DFT results

Within r2SCAN+rVV10, La4As3 (R-3m, No. 166) is found to have a mean Bader charge (La) of 1.31 e and a mean Bader charge (As) of -1.75 e.
BaYAgSe2S (Cmcm, No. 63) was studied in r2SCAN+rVV10, where its distance to the next valence band equals 0.05 eV.
Within r2SCAN+rVV10, (NH4)2NbCl6 (Fm-3m) is found to have a nearest neighbours (N–H) of 1.03 Å and a nearest neighbours (Nb–Cl) of 2.42 Å.
Li6Hf2ZrN6 (P-31m, No. 162) was studied in DFT (r2SCAN), where its volume equals 10.0 Å³ per atom.
Within hybrid DFT (HSE06), La3TiSe6 (Cmc21) is found to have a theoretical least direct gap of 1.73 eV.
Within r2SCAN + spin-orbit coupling, Na2TlAg3Br6 (C2/m, No. 12) is found to have a r2SCAN gap with the coupling of 2.49 eV.
Y4Cu3Ag (Pmmm) was studied in DFT (r2SCAN), where its absorption of a small sphere in water (400 to 700 nm) equals 31 μm²/μm³ and its absorption of a small sphere in water (700 to 1350 nm) equals 6.6 μm²/μm³.
Sr2PbSnSe4 (P2/m, No. 10) was studied in r2SCAN+rVV10, where its electron density of states mass equals 0.29 m_e, its effective density of conduction states at 300 K equals 3.8e+18 per cm³, its distance to the next conduction band equals 0.83 eV, its hole mass equals 0.43 m_e, its hole density of states mass equals 0.40 m_e and its effective density of valence states at 300 K equals 6.2e+18 per cm³.
Within DFT (r2SCAN), Ti6C2O (P42/mnm) is found to have a states at the Fermi level of 0.50 per eV per atom.
Within r2SCAN+rVV10, Ga2ZrI6 (R-3, No. 148) is found to have a mean electron effective mass of 4.40 electron masses.
Within DFT (r2SCAN), ScZr3Zn4 (P4/mmm) is found to have a mean Bader charge (Sc) of 1.43 e, a mean Bader charge (Zr) of 1.09 e and a mean Bader charge (Zn) of -1.18 e.
ordered Zr0.5Ti0.5Au3 (C2/m, No. 12) was studied in DFT (r2SCAN), where its log moment slope with log volume equals 3.28 and its hydrostatic bulk modulus equals 156 GPa.
Within r2SCAN+rVV10, Cs2LiNbS4 (P-1, No. 2) is found to have a bulk over shear modulus of 2.17, a longitudinal sound speed of 3.10 km/s, a transverse sound speed of 1.66 km/s, a mean sound speed of 1.85 km/s, a Debye temperature of 177 K and a minimum lattice thermal conductivity of 0.37 W/(m K).
ordered Ta3Ga0.5Al0.5 (R-3, No. 148) was studied in DFT (r2SCAN), where its field gradient Vzz (Ta) equals 18.5 ×10²¹ V/m², its field gradient's asymmetry (Ta) equals 0.54, its quadrupole coupling size (Ta) equals 1420 MHz, its highest NQR line (Ta) equals 295 MHz, its field gradient Vzz (Ga) equals -0.77 ×10²¹ V/m² and its field gradient's asymmetry (Ga) equals 0.00.
Within DFT (r2SCAN), CaSi6N8 (Imm2, No. 44) is found to have a hole mass (along a) of 0.83 m_e, a hole mass (along b) of 3.4 m_e and a hole mass (along c) of 6.0 m_e.
Within DFT (r2SCAN), Li3AsSe4 (Pmn21, No. 31) is found to have an electron density of states mass of 1.8 m_e, an effective density of conduction states at 300 K of 6.1e+19 per cm³, a distance to the next conduction band of 0.00 eV, a hole mass of 1.7 m_e, a hole density of states mass of 1.5 m_e and an effective density of valence states at 300 K of 4.8e+19 per cm³.
RbNa2NpCl6 (R3) was studied in r2SCAN+rVV10, where its net magnetic moment equals 0.40 μB per atom.
Within DFT (r2SCAN), RaCaSn (Pnma) is found to have a r2SCAN gap without the coupling of 0.54 eV.
LaRu3B2 (P6/mmm) was studied in DFT (r2SCAN), where its states at the Fermi level per eV per atom of its element (La 5d) equals 0.20, its states at the Fermi level per eV per atom of its element (La 4f) equals 0.091, its states at the Fermi level per eV per atom of its element (Ru 4d) equals 0.98 and its states at the Fermi level per eV per atom of its element (B 2p) equals 0.16.
Sr2Pt3AgIn4 (P-4m2, No. 115) was studied in DFT (r2SCAN), where its electrons per atom (filled shells, Pt 5d) equals 9.2, its band centre from the Fermi level (filled shells, Pt 5d) equals -3.04 eV, its electrons per atom (filled shells, Ag 4d) equals 9.8, its band centre from the Fermi level (filled shells, Ag 4d) equals -5.32 eV, its electrons per atom (filled shells, In 5s) equals 1.3 and its band centre from the Fermi level (filled shells, In 5s) equals -5.76 eV.
cubic CsPbI3 was studied in r2SCAN+rVV10, where its elastic constant (C11) equals 44.7 GPa, its elastic constant (C12) equals 4.9 GPa and its elastic constant (C44) equals 4.5 GPa.
Within DFT (r2SCAN), TbNiGa4 (Cmcm, No. 63) is found to have a bulk modulus of 99 GPa.
Within r2SCAN+rVV10 shifted to the HSE06 gap, Na2MgSnSe4 (C2, No. 5) is found to have a refractive index at long wavelengths of 2.34, an electronic permittivity of 5.47, a refractive index at 589 nm of 2.55, a birefringence at long wavelengths of 0.188, a birefringence at 589 nm of 0.209 and an onset of direct absorption at 1 per μm of 2.45 eV.
Within r2SCAN+rVV10, LaIBrF (R3m, No. 160) is found to have a theoretical least direct gap with spin-orbit coupling of 2.96 eV.